formula; symmetry; case; theory; remark; result
monoclinic HfO2; P21/c; Al on Hf's site next to Nb on Hf's site, charge -1, spin 1/2, about C1 symmetry, nucleus: O with 1 Al at 2.10 Å, 2 Hf at 2.15 to 2.35 Å and 1 Nb at 2.24 Å, 2.24 Å from the atom with the most spin; r²SCAN on HSE06 geometries; the sign means little, as η is near 1; ¹⁷O quadrupole coupling constant 1.49 MHz
α-aluminum(III) oxide; -; F-C pair (FO–CAl), charge +1, spin 1/2, about C1 symmetry, nucleus: O with 1 C at 1.39 Å and 3 Al at 1.97 to 2.16 Å, 1.39 Å from the atom with the most spin; r²SCAN on HSE06 geometries; -; "¹⁷O quadrupole coupling constant -9.16 MHz; spin-up minus spin-down electron count in the atom's Voronoi cell 0.065 electrons"